Simulation summary

We ran PBEsol on a (010)-oriented Pt<sub>3</sub>S<sub>2</sub>Se<sub>4</sub> surface (space group C2/m, #12) (5.6 Å film) and found that its work function is 5.4 eV.
We ran r²SCAN on a (11-20)-oriented Al<sub>2</sub>As<sub>2</sub>GaP surface (space group P3m1, #156) (7.9 Å film) and found that its electron affinity is 4.1 eV.
We ran r²SCAN+D3(BJ) on a (11-20)-oriented GdSb<sub>2</sub>Y surface (space group R-3m, #166) (4.4 Å film) and found that its net magnetic moment is 1.8 μB per atom.
We ran r²SCAN on a two-dimensional (2D) nanosheet of InTe (space group P6<sub>3</sub>/mmc, #194) (1 layer) (remark: doubtful: it includes the strain energy of another functional's geometry) and found that its formation energy is -0.5 eV per atom.